1. (0001)-oriented wurtzite Al$_{0.67}$Sc$_{0.33}$N between shorted (110)-oriented tantalum electrodes, 8 cation planes thick, ordered alloy with zigzag chains of the rarer cation, bcc Ta strained to fit the film, single domain, at the interface that the polarization points toward: r2SCAN+rVV10 (remark: not checked against measurements; the electrode is strained by up to 5.2%; an interface reacted) areal density of contacts from the film's Sc to the electrode's Ta 14.5 per nm², shortest length of contacts from the film's Sc to the electrode's Ta 3.04 Å, mean length of contacts from the film's Sc to the electrode's Ta 3.40 Å